Computed values

formula, case, theory, remark, E_rel (reference: polar phase) [meV per 10-atom cell]
a CuInP2S6-type monolayer of AgLaP2S6, "in a form with no polar shift, on the polar form's lattice", r2SCAN+rVV10, not checked against measurements, 120.38